HSEsol gives Ta2PdS6 [C2/m, #12] a density of states within about 0.4 eV of the Fermi level of 0.049 states/eV per atom.
DFT (r2SCAN) predicts that the (11-20) facet of Pb3Se2Te [P-3m1, #164] (8.8 Å thick film) has an ionization energy of 4.91 eV.
hybrid DFT (HSE06) gives the (010) facet of Sc6ZnSe5 [C2/m, #12] (5.7 Å thick film) a work function of 3.00 eV.
SevenNet-0 (machine-learned potential) gives Gd3Ni3AlGa2 [Amm2, #38] a transverse speed of sound in a polycrystal of 1.626 km/s and an elastic Debye temperature of 207.4 K.
r2SCAN+SOC gives VW3 [Immm, #71] (remark: doubtful: the average over energy may be far from the value at the Fermi level itself, and can even change the other way) a density of states within about 0.4 eV of the Fermi level of 0.427 states/eV per atom.
hybrid DFT (HSE06) predicts that Ge3O4 [Pbam, #55] has a lattice constant a of 7.521 Å, a lattice constant b of 8.362 Å, a lattice constant c of 2.903 Å, a density of 5.128 g/cm³, a mean distance to the nearest neighbour of 1.921 Å and a shortest distance between two atoms of 1.903 Å.
DFT (r2SCAN) gives NbTi5Si6 [Immm, #71] a lattice constant a of 3.592 Å, a lattice constant b of 4.283 Å and a lattice constant c of 22.82 Å.
DFT (r2SCAN) predicts that a (101) film of Ta3WMn2 (about 12 Å thick ({310} on the underlying cubic axes), with Co for the outermost Mn) (remark: doubtful: a missing or small moment may come from starting with too little spin, or none) has a work function of 4.26 eV.